First-principles data

With PBEsol, we obtain for Sc2Co4SnGe in P4/nmm a C13 of 117.9 GPa, a C33 of 270.6 GPa, a C44 of 91.33 GPa, a maximum local spin moment of 0.703 Bohr magnetons, a Voigt-Reuss-Hill Poisson ratio ν_VRH of 0.288 and a polycrystalline longitudinal sound velocity of 5.875 km s⁻¹. With PET-MAD-S 1.6 (machine-learned potential), we obtain for KInS in Cmcm a G_H of 13.57 GPa, a VRH-averaged elastic modulus E of 35.55 GPa, a Voigt-Reuss-Hill Poisson ratio ν_VRH of 0.309, a polycrystalline longitudinal sound velocity of 3.702 km s⁻¹, a polycrystalline transverse sound velocity of 1.945 km s⁻¹ and a Θ_D (elastic) of 211.5 K. With r²SCAN, we obtain for Al4As3N in Pm-3m a DOS near E_F (about ±0.2 eV) of 0.287 states/eV per atom. With r2SCAN+SOC, we obtain for Mo4AuGeC2 in P-6m2 (-2.4% axial strain along [11-20] at fixed cross-section) a DOS near E_F (about ±0.2 eV) of 0.538 states/eV per atom. With SevenNet-0 (machine-learned potential), we obtain for CoPt2Cu in P4/mmm a cell volume per atom of 14 Å³/atom. With PBEsol, we obtain for BaZrHf2O7 in C2 (cell parameters taken from BaZrTi2O7) (remark: doubtful: two programs disagree under PBEsol) a computed energy band gap of 3.8 eV. With HSE06, we obtain for K3RbCl8F4 in I4/mmm a computed energy band gap of 4.2 eV. With CAM-B3LYP, we obtain for C2H6Cd in P21/c a computed energy band gap of 7.8 eV.